Simulation summary

compound	system	method	remark	mean F-Ga ICOHP for added fluorine bonded to 2 Ga [eV]	mean fluorine–gallium bond order (ICOBI) for added fluorine bound to 2 Ga
reconstructed, initially bare β-Ga2O3(010) surface with 0.7 HF/nm² adsorbed	periodic surface cell, 1.37 nm² in area	r2SCAN+rVV10	a rebuilt layer, which a real surface needn't reach; from a provisional projection	-4.34	0.37